Cd₂ZnSe₂Te (I4̄m2, #119)
functional: Stillinger-Weber (force field)
cell volume per atom: 28 A^3/atom

LiSnAs (R3̄m, #166)
functional: rVV10
cell volume per atom: 23 A^3/atom